DFT results

crystal; system; functional; remark; result
O vacancy with added N near the interface of orthorhombic Hf₀.₅Zr₀.₅O₂(100) on amorphous SiO₂; d = 0.3 Å from interface 1, in the o-Hf₀.₅Zr₀.₅O₂ region; HISS; "one site in one model; the passivant doesn't stay bonded at the defect; includes a wider rearrangement of the stack; its depth differs with its charge; the same calculation in HSE06 missed its lab check"; transition level above valence band of orthorhombic Hf0.5Zr0.5O2 (+5/+3) 2.30 eV
an O vacancy near the interface of orthorhombic Hf0.5Zr0.5O2(100) on amorphous Al2O3; 0.7 Å into the amorphous Al2O3 from interface 1, at a site bonded to 2 Al + 1 Hf; TASK; "one site in one model; a lower structure may be missing; the same calculation in HSE06 missed its lab check"; transition level above valence band of orthorhombic Hf0.5Zr0.5O2 (+2/+1) 3.94 eV